Simulation summary

With r2SCAN, we obtain for an O atom (bonded to 2 In and 3 Zn; 3.54 Å from the defect) at an O vacancy holding one H (charge -1; as H on metal; the missing O was bonded to 1 In, 1 Ga and 1 Zn; nearest metals Ga at 1.8 Å, Zn at 1.9 Å, In at 2.6 Å, Ga at 2.8 Å and Ga at 3.4 Å) in amorphous InGaZnO₄ with a low mass density of 5.53 g cm⁻³ (remark: not checked against measurements; a learned potential made the glass; metals trap two of the electrons, and in HSE06 such forms are almost never as stable as charge +1; without the cell's charged background, about 0.2 eV higher per unit of positive charge; with the core hole its sign may differ) an initial-state chemical shift of the O 1s binding energy from its mean in the defect-free film of 0.31 eV and an O 1s binding energy shift in the initial-state approximation, relative to the same atom without the defect of 0.10 eV.